First-principles data

When the (C<sub>i</sub>–S<sub>C</sub>) defect complex in 4H-SiC (on the hexagonal site of C, net spin 0 μB at charge 0 and 1 μB at charge -1) is calculated with DD-r2SCAN (remark: it has rearranged away from the named sites; such values missed their lab check), the vertical photoionization energy (electron release from charge -1) is 0.94 eV and the vertical emission energy if radiative (hole capture at charge -1) is 2.56 eV.
When the (V<sub>O</sub>–Sc<sub>Hf</sub>) defect complex in HfZrO<sub>4</sub> (Pc) (on the O site with 2 Hf + 1 Zr neighbours at a mean 2.11 Å, net spin 1 μB at charge -2 and 0 μB at charge -3, in a metastable form at charge -2) is calculated with HSE (remark: the pair isn't bound at some charges; such energies were too low in their lab check), the vertical photoionization energy (electron release from charge -3) is 1.39 eV.